{"formula": "LaPdPtIn", "sg": "P6̄m2, no. 187", "xc": "r²SCAN", "mean Bader basin volume (La) [Å³]": 21.4, "mean Bader basin volume (Pd) [Å³]": 21.7, "mean Bader basin volume (Pt) [Å³]": 25.1, "mean Bader basin volume (In) [Å³]": 20.2}
{"formula": "Sr₂Pt₃ZnAs₄", "sg": "P4̄m2, no. 115", "xc": "r²SCAN", "states at the Fermi level per eV per atom of its element (Sr 4d)": 0.14, "states at the Fermi level per eV per atom of its element (Pt 5d)": 0.22, "states at the Fermi level per eV per atom of its element (Zn 3d)": 0.007, "states at the Fermi level per eV per atom of its element (As 4s)": 0.026, "states at the Fermi level per eV per atom of its element (As 4p)": 0.25}
{"formula": "Pd₂Zn₆Al", "sg": "C2/m, no. 12", "xc": "r²SCAN", "colour CIELAB (L*)": 83, "colour CIELAB (a*)": -1, "colour CIELAB (b*)": 0.00, "colour CIELAB (C*)": 1}
{"formula": "Y₂Rh₄IrB₄", "sg": "Fmmm, no. 69", "xc": "r²SCAN", "shear modulus [GPa]": 101, "Young's modulus [GPa]": 261, "Poisson ratio": 0.29, "density [g/cm³]": 9.20, "hydrostatic bulk modulus [GPa]": 209, "universal anisotropy index": 0.23}